DFT results

- Al2Ga2P3As (P3m1): CAM-B3LYP lowest photon energy hν with α ≥ 10 μm⁻¹ 5.966 eV, reflectance (589 nm) 18.16 %, refractive index at a wavelength of 589 nm 2.485, extinction coefficient k at 589 nm 0.000, refractive index at a wavelength of 193 nm 4.019, extinction coefficient k at 193 nm 0.564
- monoclinic SrBiO₃, sheared by +1.5% between the [100] and [010] axes: hybrid DFT (HSE06) computed electronic band gap 1.4 eV
- monoclinic Sr₂HfIrO₆ (C2/m, no. 12): MACE-MPA-0 (machine-learned potential) minimum optical phonon frequency ω_min at the Γ point (imaginary modes negative) 55.28 cm^-1
- rhombohedral Zn₂SbTi₃O₈ (R3̄m, no. 166), in the unit cell of Zn₂SbNi₃O₈: DFT (PBEsol) bulk modulus B_0 233 GPa
- ZnTlGaSe2Te2 (C2): DFT-LDA (remark: doubtful: the gap is so narrow that the bands may be inverted) hole effective mass (harmonic mean over directions) 0.111 m0
- RuNiF6 (R-3), on the lattice of FeNiF6: MS-PBEl magnetization M 0.5 Bohr magnetons per atom
- monoclinic Mg₂ZnCdSeTe₃ (Pm, no. 6): DFT-LDA computed lowest direct band-gap energy E_dir 1.324 eV
- monoclinic MgGaF₅ (C2/c, no. 15), ε_biax = -3.6% in the (100) plane: evGW0@r2SCAN computed electronic band gap 10.9 eV
- trigonal InAlSbAs (P3m1, no. 156): PET-MAD-S 1.6+D3(BJ) (machine-learned potential) single-crystal elastic constant C44 19.94 GPa, VRH Poisson's ratio 0.299, theoretical Vickers hardness (H_v, empirical model) 3.877 GPa, v_L (polycrystal) 4.257 km/s, polycrystalline transverse sound velocity 2.281 km/s, Debye temperature derived from elastic moduli 248.3 K
- Cu8In3Sn (R3m): r2SCAN+SOC volume 15 Å³/atom
- tetragonal Am₂O₂BrCl (P4mm, no. 99): DFT (PBEsol) volume 18 Å³/atom
- triclinic C₃S₈ (P1̄, no. 2), external pressure of 2 GPa: TASK computed lowest direct band-gap energy E_dir 1.942 eV
- Rb3SiTe3 (C2/m), on the lattice of K3SiTe3: hybrid DFT (HSE06) computed electronic band gap 2.7 eV
- C8H6S2 (P21/c): rVV10 (remark: without LO-TO splitting) highest-frequency Γ mode without LO–TO splitting 3164 cm^-1
- Ga3PAs2 (P-3m1): GFN1-xTB (tight binding) polycrystalline shear modulus in the Voigt-Reuss-Hill approximation 27.57 GPa, Young's modulus E in the Hill approximation 73.42 GPa, single-crystal elastic constant C11 105.8 GPa, single-crystal elastic constant C12 51.98 GPa, single-crystal elastic constant C13 59.11 GPa, single-crystal elastic constant C33 102.3 GPa
- Ag7Zn3 (C2/m), -2% biaxial strain in the (001) plane: SOGGA11 D(E) averaged from about 0.2 eV below to about 0.2 eV above E_F 0.252 states/eV per atom
- orthorhombic BrI (Cmcm, no. 63), -3% equibiaxial strain in (001), other strain components zero: DFT-LDA computed electronic band gap 1.1 eV
- tetragonal Rb₃MnFe₂F₉ (P4/mmm, no. 123): PBE+U E_form -2.9 eV atom⁻¹
- orthorhombic Sc₃Ti₃Rh₄In₆ (Amm2, no. 38), in the unit cell of Hf₃Sc₃Rh₄In₆: DFT (r2SCAN) D(E) averaged from about 0.4 eV below to about 0.4 eV above E_F 0.625 states/eV per atom
- trigonal InAl₅As₃P₃ (P3m1, no. 156), uniaxially strained by -2.25% along [112̄0], zero transverse strain: DFT (PBEsol) (remark: doubtful: the gap is so narrow that the bands may be inverted) average electron effective mass 0.32 m0
- monoclinic Sr₃Ga₂As₄ (C2/c, no. 15), +1.6% equibiaxial strain in (100), other strain components zero: hybrid DFT (HSE06) computed electronic band gap 1.3 eV
- rhombohedral AgInSTe (R3m, no. 160): hybrid DFT (HSE06) D(E) averaged from about 0.2 eV below to about 0.2 eV above E_F 0.225 states/eV per atom, polycrystalline shear modulus in the Voigt-Reuss-Hill approximation 9.39 GPa, Young's modulus E in the Hill approximation 26.39 GPa, single-crystal elastic constant C11 58.80 GPa, single-crystal elastic constant C12 43.31 GPa, single-crystal elastic constant C13 34.85 GPa
- FeIr3 (Pm-3m), +2.25% biaxial strain in the (111) plane: DFT (PBEsol) D(E) averaged from about 0.4 eV below to about 0.4 eV above E_F 1.132 states/eV per atom, maximum local spin moment 2.483 Bohr magnetons, strain energy E_s 27.37 meV per atom, average in-plane stress (tensile positive) 13.83 GPa
- tetragonal Nb₅Te₂ (I4/mmm, no. 139): rVV10 E_form -0.2 eV atom⁻¹